ordered BaSc₂Hf₀.₅Zr₀.₅O₆ in Pm by MACE-MPA-0 (machine-learned potential) -> bulk elastic modulus 148 GPa
Ta₃W₃C₅ in Cm by PET-MAD-S 1.6 (machine-learned potential) -> bulk elastic modulus 313 GPa
InAlO₃ in R32 by PBE -> bulk elastic modulus 187 GPa
ordered Cd₀.₇₅Hg₀.₂₅Se₀.₇₅S₀.₂₅ in Pm by PET-MAD-S 1.6+D3(BJ) (machine-learned potential) -> bulk elastic modulus 53 GPa
ordered HgSe₀.₄Te₀.₆ in C2 by Stillinger-Weber (force field) -> bulk elastic modulus 46 GPa
ordered Sn₀.₂Si₀.₃Ge₀.₅ in Cm by PET-OMat-S (machine-learned potential) -> bulk elastic modulus 58 GPa
HfNb2TiO8 in Cmm2 by SevenNet-l3i5 (machine-learned potential) -> bulk elastic modulus 203 GPa
Sc₃Al₂InN₆ in Cm by PET-OMat-S (machine-learned potential) -> bulk elastic modulus 194 GPa
Co₅AgPd in P2₁/m by MACE-MPA-0 (machine-learned potential) -> bulk elastic modulus 165 GPa
Cu₅AuSn₂ in Amm2 by PBE -> bulk elastic modulus 102 GPa
Ta₂Nb₃Mo in P-3m1 by PET-OMat-S (machine-learned potential) -> bulk elastic modulus 186 GPa
CoCu in P-6m2 by PBEsol -> bulk elastic modulus 193 GPa
YAlN2 in P4/mmm by PET-OMat-S+D3(BJ) (machine-learned potential) -> bulk elastic modulus 181 GPa
CoCu2 in I4/mmm by MEAM (force field) -> bulk elastic modulus 159 GPa
Ta₂NbGe₆ in C222 by MACE-MPA-0 (machine-learned potential) -> bulk elastic modulus 185 GPa
Cd₂HgS₃ in P3m1 by Stillinger-Weber (force field) -> bulk elastic modulus 63 GPa
ordered Sc₀.₃₇₅In₀.₃₇₅Al₀.₁₂₅Ga₀.₁₂₅N in Cm by PET-OMAD-S (machine-learned potential) -> bulk elastic modulus 198 GPa
Ga3AlSb4 in Cm by SevenNet-l3i5+D3(BJ) (machine-learned potential) -> bulk elastic modulus 44 GPa
ordered GaP₀.₅As₀.₅ in Pmn2₁ by PET-OMAD-S (machine-learned potential) -> bulk elastic modulus 71 GPa
TiSiC₂ in R3m by PET-MAD-S 1.6 (machine-learned potential) -> bulk elastic modulus 181 GPa
cubic AlN in F-43m by PBEsol -> bulk elastic modulus 202 GPa [lab value: AlN (P63mc): bulk modulus 200 GPa]
TaNbP2 in Pc by PBEsol -> bulk elastic modulus 212 GPa
SnPb₃Ge₄Si₄ in Cm by MACE-MPA-0 (machine-learned potential) -> bulk elastic modulus 51 GPa
ordered TaMo₄Ge₁.₅Si₁.₅ in C2 by PET-OMat-S (machine-learned potential) -> bulk elastic modulus 210 GPa